BaLi4As2 [R-3m] by DFT-HSE06 (remark: without LO-TO splitting) => highest zone-center phonon 404 cm⁻¹
rhombohedral AlBN₂ [No. 160], under 3 GPa pressure by mTASK => calculated smallest direct gap 5.487 eV